DFT results

Gd₂Nb₂PO₇ (P1), near pair by HSE06 → computed largest gap near E_F 1.877 eV, computed gap between the highest occupied and lowest unoccupied levels 1.877 eV, net spin magnetization integrated over the cell 28 μ_B, maximum site-projected spin moment 6.848 μ_B
Cu₂SiSe₃ (Imm2) by HSE06 → near-Fermi-level density of states (DOS, window half-width ≈ 0.4 eV) 0.024 states/eV per atom
CoNiInSb (Pmma), neutral Co-on-In antisite, 32-atom cell by PBEsol+DMFT → maximum long-time d-shell magnetic moment in the paramagnetic phase 1.634 μ_B, instantaneous d-shell moment (maximum over sites) 1.913 μ_B
SnGe4S2Se3 (R3m) by r2SCAN (remark: doubtful: the gap is so narrow that the bands may be inverted) → CBM effective mass 0.14 m_0
PbCd3Se2Te2 (Amm2) by PBEsol → formation energy -0.39 eV atom⁻¹
MgHfRhGa (F4̄3m), neutral H interstitial, supercell of 32 atoms by vdW-DF2 → near-Fermi-level density of states (DOS, window half-width ≈ 0.4 eV) 0.435 states/eV per atom
Ta₃Mo₂Fe (P4/mmm) by LDA → computed bandgap 0.00 eV
SrY₂Te₄ (Cmcm) by r2SCAN → a-axis length 4.429 angstrom, lattice parameter b 14.47 angstrom, unit-cell parameter c 15.20 angstrom
CsRb₃Ba₄As₂Sb₂ (I4mm) by PET-OMat-S (machine-learned potential) (remark: doubtful: a reported test of magnetic order or of stability may not show what is said of it) → ΔE_mix vs. P4mm Cs₂Ba₂AsSb and P4mm Rb₂Ba₂AsSb 1.224 meV atom⁻¹
Mg₂NiO₃ (P3̄m1) by r2SCAN+rVV10 → atomic volume 9.1 Å³ per atom
Fe₂CoRu₅Ga₈ (I4/mmm) by MACE-MPA-0 (machine-learned potential) → atomic volume 13.6 Å³ per atom
InGa₃N₂Sb₂ (C2), Sn atom occupying a Sb lattice site, dopant: Sn, 25% by SOGGA11 → near-Fermi-level density of states (DOS, window half-width ≈ 0.4 eV) 0.236 states/eV per atom